Simulation summary

Within PBEsol, VTaO5 in P2_1/m is found to have a calculated band gap of 1.54 eV.
Within LDA, a (001)-cut slab of CuAl (around 13 Å in thickness, indices relative to the ordered structure's axes, outermost Cu exchanged for Ag) is found to have a density of states within about 0.2 eV of the Fermi level of 0.306 states/eV per atom.